At the r2SCAN meta-GGA level, the SrNiGe(0 0 1) surface in No. 62 (no spin) shows a surface energy of 0.64 J/m^2.

According to r2SCAN meta-GGA, the Ba₂PdAu(1 1 0) surface in No. 225 has a surface energy of 0.51 J/m^2.